Simulation summary

Calculations on Sr2LaFeO6 (Fm-3m) with GW (G0W0 from r²SCAN) (remark: not the ground state) yield a computed E$_{gap}$ of 2.2 eV.
With HSEsol, we obtain for V3S2 (I4/mmm) a computed E$_{gap}$ of 0.0 eV.